## the reaction Ta(NH2)I4* + H* → Ta(NH2)I3* + HI* on N-terminated ε-TaN(10-11)
harmonic transition-state theory on RPBE//rev-vdW-DF2 results
remark: close to its periodic image, so may depend on the cell's size; the barrier may be far too high, as the path may not begin at the reactant's lowest pose; no saddle, and the path may rise further
log10 of the site-normalized forward rate constant in s⁻¹ at unit coverages, 200 °C: -21.2
log10 of the site-normalized forward rate constant in s⁻¹ at unit coverages, 300 °C: -15.2
log10 of the site-normalized forward rate constant in s⁻¹ at unit coverages, 400 °C: -11.0
log10 kb (s⁻¹ per site, unit coverages) at 300 °C: -4.8

## the reaction cyclo[C(CH2CH3)CH2CH2CH2CH]* → cyclo[C(CH2CH3)CH2CH2CHCH]* + H* on Al/Ni-terminated NiAl(110)
harmonic transition-state theory on rev-vdW-DF2 results
remark: this method missed its lab check on barriers
log10 kf(200 °C) in s⁻¹: 2.3
log10 kf(300 °C) in s⁻¹: 4.2
log10 kf(400 °C) in s⁻¹: 5.5
log10 kb (s⁻¹ per site, unit coverages) at 300 °C: 8.2
log10 of the reaction probability per incident gas molecule at 300 °C: -6.8

## the reaction Ti(N(CH3)2)(NH)* → Ti(NH)* + N(CH3)2* on N/Ti-terminated TiN(100)
harmonic transition-state theory on r²SCAN+rVV10//rev-vdW-DF2 results
remark: the same calculation in rev-vdW-DF2 missed its lab check on barriers; an earlier saddle may be higher
log10 kf(200 °C) in s⁻¹: -5.4
log10 kf(300 °C) in s⁻¹: -2.2
log10 kf(400 °C) in s⁻¹: 0.0
log10 kb (s⁻¹ per site, unit coverages) at 300 °C: 11.1

## the reaction CH3CH(CH3)NC(CH3)NC(CH3)CH3* → CH3CH(CH3)NC(CH3)NC(CH2)CH3* + H* on Ni-terminated δ-Ni2Si(100) (axes b < a < c)
harmonic transition-state theory on r²SCAN+rVV10//rev-vdW-DF2 results
remark: the same calculation in rev-vdW-DF2 missed its lab check on barriers
log10 kf(200 °C) in s⁻¹: 7.3
log10 kf(300 °C) in s⁻¹: 8.2
log10 kf(400 °C) in s⁻¹: 8.9
log10 kb (s⁻¹ per site, unit coverages) at 300 °C: 6.8
log10 of the reaction probability per incident gas molecule at 300 °C: 0.0

## the reaction AlCpCl2* → AlCl2* + (Cp)* on Al-terminated RuAl(100)
harmonic transition-state theory on optB88-vdW//rev-vdW-DF2 results
remark: the same calculation in rev-vdW-DF2 missed its lab check on barriers; the saddle has no imaginary mode on a rigid slab; close to its periodic image, so may depend on the cell's size; the saddle is mainly another motion than the bond's breaking
log10 kf(200 °C) in s⁻¹: 4.4
log10 kf(300 °C) in s⁻¹: 5.7
log10 kf(400 °C) in s⁻¹: 6.6
log10 kb (s⁻¹ per site, unit coverages) at 300 °C: 8.4
log10 of the reaction probability per incident gas molecule at 300 °C: 0.0

## adsorbed H2O + adsorbed I → adsorbed HI + adsorbed OH on Si-terminated tetragonal WSi2(112)
harmonic transition-state theory on rev-vdW-DF2 results
remark: this method missed its lab check on barriers; a lower minimum lies just before the saddle
log10 of the site-normalized forward rate constant in s⁻¹ at unit coverages, 200 °C: 10.7
log10 of the site-normalized forward rate constant in s⁻¹ at unit coverages, 300 °C: 10.9
log10 of the site-normalized forward rate constant in s⁻¹ at unit coverages, 400 °C: 11.1

## reaction H2* → 2 H* on Ru(0001) precovered with 1.3 dmbd per nm², 1.59 nm² cell, dmbd: 2,3-dimethylbutadiene
harmonic transition-state theory on optB88-vdW//rev-vdW-DF2 results
remark: the same calculation in rev-vdW-DF2 missed its lab check on clean surfaces' barriers
log10 kf(200 °C) in s⁻¹: 12.7
log10 kf(300 °C) in s⁻¹: 12.8
log10 kf(400 °C) in s⁻¹: 12.9
log10 kb (s⁻¹ per site, unit coverages) at 300 °C: 8.7
common logarithm of the reaction probability per surface collision from the gas phase at 300 °C, layer blocking not included: 0.0

## reaction MoH(EtCp)2* → Mo(EtCp)2* + H* on Mo(110)
harmonic transition-state theory on r²SCAN+rVV10//rev-vdW-DF2 results
remark: the same calculation in rev-vdW-DF2 missed its lab check on barriers
log10 kf(200 °C) in s⁻¹: 11.9
log10 kf(300 °C) in s⁻¹: 12.1
log10 kf(400 °C) in s⁻¹: 12.3
log10 kb (s⁻¹ per site, unit coverages) at 300 °C: 9.5

## the reaction Ir(cod)* → Ir* + cod* on Ir(111), cod: 1,5-cyclooctadiene
harmonic transition-state theory on rev-vdW-DF2 results
remark: this method missed its lab check on barriers; only an estimate, as no saddle converged
log10 kf(200 °C) in s⁻¹: -13.4
log10 kf(300 °C) in s⁻¹: -8.6
log10 kf(400 °C) in s⁻¹: -5.2
log10 kb (s⁻¹ per site, unit coverages) at 300 °C: 4.1

## dissociation of adsorbed SiF3I into adsorbed SiF2I and F on the Co/Si-terminated CoSi(100) surface
harmonic transition-state theory on rev-vdW-DF2 results
remark: this method missed its lab check on barriers; the path may rise further; only an estimate, as no saddle converged
log10 kf(200 °C) in s⁻¹: 4.9
log10 kf(300 °C) in s⁻¹: 6.2
log10 kf(400 °C) in s⁻¹: 7.1
log10 kb (s⁻¹ per site, unit coverages) at 300 °C: -2.2
log10 of the reaction probability per incident gas molecule at 300 °C: -4.0

## decomposition of surface-bound CH3C(O)NCH2 to surface-bound CH3C(O)NCH and hydrogen adatom on Rh(111)
harmonic transition-state theory on RPBE//rev-vdW-DF2 results
log10 kf(200 °C) in s⁻¹: 6.2
log10 kf(300 °C) in s⁻¹: 7.4
log10 kf(400 °C) in s⁻¹: 8.3
log10 kb (s⁻¹ per site, unit coverages) at 300 °C: 7.5
log10 of the reaction probability per incident gas molecule at 300 °C: -2.7

## the reaction CH3* → CH2* + H* on Si-terminated IrSi(011) (axes b < a < c)
harmonic transition-state theory on optB88-vdW//rev-vdW-DF2 results
remark: the same calculation in rev-vdW-DF2 missed its lab check on barriers
log10 kf(200 °C) in s⁻¹: 0.9
log10 kf(300 °C) in s⁻¹: 2.9
log10 kf(400 °C) in s⁻¹: 4.3
log10 kb (s⁻¹ per site, unit coverages) at 300 °C: 9.8

## the reaction CH3N(CH2)CH3* → CH3N(CH2)CH2* + H* on Pt(111)
harmonic transition-state theory on RPBE//rev-vdW-DF2 results
log10 kf(200 °C) in s⁻¹: 9.7
log10 kf(300 °C) in s⁻¹: 10.6
log10 kf(400 °C) in s⁻¹: 11.2
log10 kb (s⁻¹ per site, unit coverages) at 300 °C: 9.9

## reaction Hf(N(CH3)2)3N* → Hf(N(CH3)2)3* + N* on Hf/N-terminated HfN(100)
harmonic transition-state theory on RPBE//rev-vdW-DF2 results
remark: the program warned about an electronic state
log10 kf(200 °C) in s⁻¹: -21.5
log10 kf(300 °C) in s⁻¹: -15.6
log10 kf(400 °C) in s⁻¹: -11.4
log10 kb (s⁻¹ per site, unit coverages) at 300 °C: 7.7

## PH2* dissociation to PH* + H* on Si-terminated RhSi(011), a MnP-type structure indexed with b < a < c
harmonic transition-state theory on RPBE//rev-vdW-DF2 results
log10 kf(200 °C) in s⁻¹: 9.1
log10 kf(300 °C) in s⁻¹: 9.8
log10 kf(400 °C) in s⁻¹: 10.3
log10 kb (s⁻¹ per site, unit coverages) at 300 °C: 7.7

## dissociation of adsorbed SiCl2 into adsorbed SiCl and Cl on Ni/Si-terminated NiSi(010) (b < a < c setting)
harmonic transition-state theory on rev-vdW-DF2 results
remark: this method missed its lab check on barriers; the surface itself rearranges
log10 kf(200 °C) in s⁻¹: 8.3
log10 kf(300 °C) in s⁻¹: 9.1
log10 kf(400 °C) in s⁻¹: 9.6
log10 kb (s⁻¹ per site, unit coverages) at 300 °C: 5.6
log10 of the reaction probability per incident gas molecule at 300 °C: 0.0

## reaction Al(N(CH3)2)Cl2* → Al(N(CH3)2)Cl* + Cl* on Al-terminated θ-CuAl2(001)
harmonic transition-state theory on RPBE//rev-vdW-DF2 results
log10 kf(200 °C) in s⁻¹: 10.5
log10 kf(300 °C) in s⁻¹: 10.9
log10 kf(400 °C) in s⁻¹: 11.2
log10 kb (s⁻¹ per site, unit coverages) at 300 °C: 9.2
log10 of the reaction probability per incident gas molecule at 300 °C: 0.0

## CH3N(C)CHCN(CH2)CH3* + O* -> CH3N(C)CHCN(CH)CH3* + OH* on Co (0001)
harmonic transition-state theory on rev-vdW-DF2 results
remark: this method missed its lab check on barriers
log10 of the site-normalized forward rate constant in s⁻¹ at unit coverages, 200 °C: 3.2
log10 of the site-normalized forward rate constant in s⁻¹ at unit coverages, 300 °C: 4.9
log10 of the site-normalized forward rate constant in s⁻¹ at unit coverages, 400 °C: 6.2
log10 kb (s⁻¹ per site, unit coverages) at 300 °C: 5.2

## reaction Ti(N(CH3)2)2(CH3)Cl* + H* → Ti(N(CH3)2)2Cl* + CH4* on Al-terminated Al3Ti(110)
harmonic transition-state theory on rev-vdW-DF2 results
remark: this method missed its lab check on barriers
log10 of the site-normalized forward rate constant in s⁻¹ at unit coverages, 200 °C: 5.3
log10 of the site-normalized forward rate constant in s⁻¹ at unit coverages, 300 °C: 6.8
log10 of the site-normalized forward rate constant in s⁻¹ at unit coverages, 400 °C: 7.8
log10 kb (s⁻¹ per site, unit coverages) at 300 °C: -2.3

## CN* → C* + N* on Ni(111)
harmonic transition-state theory on optB88-vdW//rev-vdW-DF2 results
remark: the same calculation in rev-vdW-DF2 missed its lab check on barriers
log10 kf(200 °C) in s⁻¹: -7.3
log10 kf(300 °C) in s⁻¹: -3.9
log10 kf(400 °C) in s⁻¹: -1.4
log10 kb (s⁻¹ per site, unit coverages) at 300 °C: 0.9

## loss of one Cl atom from adsorbed SiClI3 to the surface, forming SiI3* and Cl*, on Si-terminated MoSi2(112) in the tetragonal phase
harmonic transition-state theory on optB88-vdW//rev-vdW-DF2 results
remark: the same calculation in rev-vdW-DF2 missed its lab check on barriers; an adsorbate has partly split; the barrier may be far too high, as the path may not begin at the reactant's lowest pose; DFT didn't follow the whole path; an earlier saddle may be higher
log10 kf(200 °C) in s⁻¹: 3.5
log10 kf(300 °C) in s⁻¹: 5.0
log10 kf(400 °C) in s⁻¹: 6.0

## transfer of one nitrogen atom from adsorbed MoN(CO) to the Mo/N-terminated β-Mo2N(001) surface to leave adsorbed Mo(CO)
harmonic transition-state theory on optB88-vdW//rev-vdW-DF2 results
remark: the same calculation in rev-vdW-DF2 missed its lab check on barriers; the saddle has no imaginary mode on a rigid slab
log10 kf(200 °C) in s⁻¹: 5.2
log10 kf(300 °C) in s⁻¹: 6.5
log10 kf(400 °C) in s⁻¹: 7.4
log10 kb (s⁻¹ per site, unit coverages) at 300 °C: 7.6

## the reaction cyclo[CH(Si)CHCHCHCH]* → (Cp)* + Si* on Si-terminated C54-TiSi2(111)
harmonic transition-state theory on optB88-vdW//rev-vdW-DF2 results
remark: the same calculation in rev-vdW-DF2 missed its lab check on barriers; the surface itself rearranges
log10 kf(200 °C) in s⁻¹: 11.7
log10 kf(300 °C) in s⁻¹: 12.2
log10 kf(400 °C) in s⁻¹: 12.5
log10 kb (s⁻¹ per site, unit coverages) at 300 °C: 8.7

## dissociation of adsorbed CH2N into adsorbed HCN and an adsorbed H atom on Al-terminated γ-TiAl(110)
harmonic transition-state theory on optB88-vdW//rev-vdW-DF2 results
remark: the same calculation in rev-vdW-DF2 missed its lab check on barriers
log10 kf(200 °C) in s⁻¹: 7.2
log10 kf(300 °C) in s⁻¹: 8.2
log10 kf(400 °C) in s⁻¹: 9.0
log10 kb (s⁻¹ per site, unit coverages) at 300 °C: 5.9